Calculations on the band of the torsion of CH3 bonded to Si (one mode per cell) at the reacting site after the step O-H* + SiMe2(NMe2)2 → O-SiMe2(NMe2)* + HNMe2 on hydroxylated monoclinic HfO2(-111) slab carrying 2.3 bridging and 2.3 terminal OH groups per square nanometer (in-plane cell area of 1.3 nm²) with r2SCAN+rVV10 (remark: not checked against measurements; the product may have lower forms; less sure, as it couples to atoms that were held) yield an infrared intensity I⊥ (per cell, field perpendicular to the surface plane) of 0.3 km/mol.
Calculations on the reaction [C4H12NSi]* + Ru(tmm)(CO)3 → [C4H12NSi]Ru(tmm)(CO)2* + CO (Ru(tmm)(CO)3 = tricarbonyl(trimethylenemethane)ruthenium) at a full inhibitor layer of bis(dimethylamino)dimethylsilane (bound by SiMe2(NMe2)2 + H* → SiC4H12N* + C2H7N; 1.9 per nm²) on model ruthenium native oxide, disordered RuO2 on Ru(0001), OH density 3.8 per nm² (A = 1.57 nm² per cell) with rev-vdW-DF2//r2SCAN+rVV10 (remark: not checked against measurements; its electronic state is in doubt; one patch of a glass that a learned potential made) yield an adsorbed-product state energy with respect to the isolated reactants of 0.88 eV and an E(separated products) − E(separated reactants) of 0.90 eV.
With scalar-relativistic ωB97M-V, we obtain for an isolated system of one neutral scandium atom and one neutral silver atom (lowest state found, classical two-body scattering using the repulsive portion of V(R), COM collision energy) (remark: not checked against measurements) a momentum-transport cross section for collisions at 100 eV of 4.05 Å², a momentum-transport cross section for collisions at 300 eV of 2.49 Å², a momentum-transport cross section for collisions at 1000 eV of 1.37 Å² and a momentum-transport cross section for collisions at 3000 eV of 0.697 Å².
With r2SCAN+rVV10, we obtain for the reaction [C5H7O2]* + Mo(C6H6)2 → [C5H7O2]Mo(C6H6)* + C6H6 at a full inhibitor layer of acetylacetone (enol) (bound by Hacac → C5H7O2* + ½ H2; 2.7 per nm²) on clean W(110) (A = 1.48 nm² per cell) (remark: not checked against measurements; from a constrained structure, not a true saddle) a surface reaction barrier starting from the adsorbed state of 2.26 eV.
Calculations on a substitutional La dopant in diamond (C) (-1 charge state, 1 × 10²⁰ defects per cm³, excluding phonon scattering by free carriers) with PBEsol (partly with r2SCAN force constants) + T-matrix and Boltzmann transport (remark: the same calculation in r2SCAN missed its lab check on dopants that give free carriers; from a small supercell, whose images affect the defect strongly) yield a phonon thermal conductivity at 300 K with mean free paths limited to 20 nm by boundary scattering of 59.6 W/m·K, a phonon thermal conductivity at 300 K with mean free paths limited to 100 nm by boundary scattering of 150 W/m·K and a phonon thermal conductivity at 300 K with mean free paths limited to 1000 nm by boundary scattering of 261 W/m·K.
Calculations on wurtzite GaN with B on 25% of the cation sites (stress-free, one quasi-random Ga36B12N48 cell, lowest unconstrained path found for polarization reversal in 48 formula units) with HSE06 on r2SCAN+rVV10 geometries yield a computed E_gap (at the transition state) of 3.79 eV.
With r2SCAN+rVV10, we obtain for the reaction Si-H + NH3 → Si-NH2 + H2 of one molecule with one Si-H bond in hydrogenated amorphous silicon carbide (SiC:H) with 42% H (modelled as Si40C44H60) (at one 1.49 Å bond picked for a low transition state, with the attacked Si bonded to 1 H and 3 C, and the leaving H to 1 Si, at the transition state) (remark: the glass is a bond-switching model; the highest of 2 saddles) a distance between the attacked Si and the leaving H of 1.99 Å, a separation between the Si under attack and the incoming molecule's N of 1.89 Å, a d(N_molecule–H_transferred) of 1.02 Å and a separation between the leaving and transferred hydrogen atoms of 2.09 Å.
With HSE06 on r2SCAN+rVV10 geometries, we obtain for tetragonal ZrO2 (P42/nmc) (lattice-matched to the polar phase's (111) plane under 0% biaxial strain, in its own preferred orientation by energy) (remark: not checked against measurements) an E_HOMO − E_HOMO(polar Pca2_1 film), anion-aligned of -0.21 eV and a CBM relative to the polar Pca21 film's CBM, anion-aligned of -0.01 eV.
Calculations on gaseous SbH2(SH) (name: dihydrido(sulfanyl)antimony) with binary-encounter-Bethe (BEB) theory on Hartree-Fock orbitals with an ωB97M-V threshold (remark: not checked against measurements) yield a ⟨σ_ion v⟩ for Maxwellian electrons at kT_e = 2 eV of 4.4e-16 m³/s, a ⟨σ_ion v⟩ for Maxwellian electrons at kT_e = 3 eV of 3.2e-15 m³/s, a ⟨σ_ion v⟩ for Maxwellian electrons at kT_e = 5 eV of 1.9e-14 m³/s and a ⟨σ_ion v⟩ for Maxwellian electrons at kT_e = 10 eV of 8.3e-14 m³/s.
Calculations on fluorite-type AuGa2 (r2SCAN-optimized geometry) with HSE06 + Boltzmann transport with a constant mean free path (remark: the same calculation in r2SCAN missed its lab check) yield an effective carrier density derived from the magnitude of the averaged Hall coefficient at 295 K of 35.0 ×10²² cm⁻³ and a Hall mobility per nm of mean free path at 295 K of 0.170 cm²/(V s).
With rev-vdW-DF2//r2SCAN+rVV10, we obtain for trimethylaluminium adsorbed on bare TiN(100) (1.16 nm² cell) (remark: not checked against measurements) a molecular adsorption energy (negative if bound) of -1.80 eV.
With r2SCAN+rVV10, we obtain for a surface Ru atom (bonded to 9 Ru, and to 2 C and Ru of the adsorbate; 0.2 Å above the adsorbate-free surface's top heavy atom) beside reacted tricarbonyl(2,3-dimethylbutadiene)ruthenium (split into C8H10O2Ru (on Ru) and CO (on Ru)) on clean Ru(0001) (at a coverage of 0.99/nm²) (remark: other products may be lower) a Ru-Ru bond length (min) of 2.64 Å, a maximum bond distance r_max(Ru–Ru) of 2.78 Å, a shortest surface–adsorbate Ru–C distance of 2.18 Å, a d_max(Ru–C_ads) of 2.31 Å and a ruthenium–ruthenium bond length to the adsorbed species of 3.18 Å.
Calculations on F-doped Σ3 (111)[1-10] symmetric tilt grain boundary in bcc Mo (solute coverage of one atom per 0.69 nm²) with r2SCAN (remark: not checked against measurements) yield a ΔE_seg,FS from substitutional bulk Mo, solute in as-cleaved position, negative if bound of -5.45 eV.
With B2GP-PLYP-D3(BJ)//ωB97X-D3(BJ), we obtain for the gas-phase ion-pair formation e⁻ + InMe(tBu) → InMe⁻ + tBu⁺ + e⁻ (remark: not checked against measurements) a 0 K thermochemical threshold energy of 7.25 eV.
With PBE0-D3(BJ), we obtain for the gas-phase reaction BiH2(OiPr) → BiH + iPrOH (remark: not checked against measurements; the products need a change of spin) an enthalpy of activation, ΔH‡, at T = 298 K for one step of 140.6 kJ mol⁻¹ and an entropy of activation at 298 K and 1 bar (one step) of -3 J/(mol K).
With HSE06 on r2SCAN geometries, we obtain for a Zn atom (bonded to 5 O; 2.95 Å from the defect) at interstitial H (charge -1; as a hydroxyl; nearest metals Zn at 2.4 Å, Ga at 2.5 Å, In at 2.6 Å, In at 2.7 Å and Zn at 3.0 Å) in a-InGaZnO4 cooled at a rate of 3 × 10¹² K/s (remark: such values missed their lab check; a learned potential made the glass; it may ionize in a larger cell; metals trap two of the electrons, and in HSE06 such forms are almost never as stable as charge +1; includes a lasting rearrangement of the glass) a ⁶⁷Zn quadrupole coupling constant (C_Q) of -28.7 MHz.